DFT results

When La6Zn4O13 [P1, #1] is calculated with r²SCAN+U, the theoretical density is 6.68 g/cm³. We ran r2SCAN on Ni3Ir4Zn [P-6m2] and found that its theoretical density is 16.08 g/cm³, its energy above the lowest-energy combination of other phases is 76 meV per atom, its energy of cohesion is 5.47 eV/atom and its DOS at EF is 1.14 per eV per atom. We ran r2SCAN on Ga2Al7 [Immm, #71] and found that its theoretical density is 3.75 g/cm³, its energy above the lowest-energy combination of other phases is 45 meV per atom, its energy of cohesion is 3.38 eV/atom and its DOS at EF is 0.39 per eV per atom. When Ru4GeSi3 [R3, #146] is calculated with r2SCAN, the theoretical density is 8.73 g/cm³, the energy above the lowest-energy combination of other phases is 13 meV per atom and the energy of cohesion is 5.93 eV/atom.